First-principles data

G0W0@ωB97X-D3(BJ)//ωB97X-D3(BJ) predicts that gaseous YEt2(NH2) (name: amidodiethylyttrium) (remark: not checked against measurements) has a binding energy of occupied level 7, counted from the highest, with levels of like energy grouped of 14.7 eV, a binding energy of occupied level 8, counted from the highest, with levels of like energy grouped of 15.1 eV, a binding energy of occupied level 9, counted from the highest, with levels of like energy grouped of 15.2 eV, a binding energy of occupied level 10, counted from the highest, with levels of like energy grouped of 15.3 eV, a binding energy of occupied level 11, counted from the highest, with levels of like energy grouped of 19.5 eV and a binding energy of occupied level 12, counted from the highest, with levels of like energy grouped of 23.7 eV.

r2SCAN+rVV10//rev-vdW-DF2 gives the reaction MoO2(acac)2* → MoO2(CH3C(O)CC(CH3)O)(acac)* + H* on Mo(110) precovered with 9.1 O per nm² (1.75 nm² cell, acac: acetylacetonate) (remark: the same calculation in rev-vdW-DF2 missed its lab check on clean surfaces' barriers; the barrier may be too high, as the path starts above the reactants' lowest state) an activation energy from the adsorbed reactant of 1.38 eV, a transition-state level on the energy profile, with the gas-phase reactant as zero of -4.34 eV and a ΔE_a,app (covered − clean), with gas-phase reference states of 1.65 eV.

r2SCAN gives the N-terminated rock-salt TaN(111) / CsCl-type RuAl(110) junction (bottom-to-top order, 12:8 surface-cell match, maximum strain 2.2%, 8° twist between close-packed rows of successive crystals) (remark: an idealized interface; a layer is distorted or partly rebuilt) a net areal charge density σ_Bader of the lower TaN of 3.5 e/nm² and a net Bader charge per unit area of the upper RuAl of -3.5 e/nm².

PBEsol with a finer k-mesh on r2SCAN+rVV10 geometries predicts that a shorted capacitor of polar (Pca21) Hf0.5Zr0.5O2 (111) between Pt(111) electrodes (6 cation planes thick, ordered alloy, fcc Pt strained to fit the film, abrupt single-domain model, polarization counted from cubic fluorite, with 1/2 O added for each outermost cation at its top interface, polarized away from the top interface) (remark: not checked against measurements; an electrode reconstructed; an electrode reconstructed in the reference capacitor; includes any change in the interface's reconstruction) has an uncorrected ΔE_ox (stoichiometric → oxidised interface, vs. O₂ at 0 K) of -0.83 eV per O added.